First-principles data

[r2SCAN ΔSCF on r2SCAN+rVV10 geometries] bare Mo(110), Se atom (bonded to 4 Mo of the surface) of reacted H2Se (split into Se (on Mo) and 2 × H (on Mo)), coverage 0.89 per nm² (remark: not checked against measurements; other products may be lower): shift in Se 3d5/2 core ionisation energy (binding energy plus adsorbate-free surface work function) relative to selenium attached to 2 H in H2Se gas = -3.73 eV, initial-state Se 3d5/2 binding energy shift (vs. Se bound to 2 H in gaseous H2Se, work function of the adsorbate-free surface added) = 0.41 eV, relaxation contribution to the Se 3d5/2 chemical shift relative to Se bonded to 2 H in the free H2Se molecule, after addition of the adsorbate-free substrate's work function = -4.14 eV
[RPBE ΔSCF on r2SCAN+rVV10 geometries] Ru(0001), with a quarter layer of O in hcp hollows (2×2), Se atom (in HSe; bonded to H, and to 3 Ru of the surface) of reacted H2Se (split into HSe (on Ru) and H (on Ru)), coverage 0.99 per nm² (remark: not checked against measurements; other products may be lower): shift in Se 3d5/2 core ionisation energy (binding energy plus adsorbate-free surface work function) relative to selenium attached to 2 H in H2Se gas = -2.71 eV